Calculated properties

HSE06 hybrid DFT run on AgCuInGaSe4 (I-4), Zn-for-In substitution, 1 in every 4 substituted (remark: doubtful: it includes the strain energy of another functional's geometry) finished: energy of substitution = 0.75 eV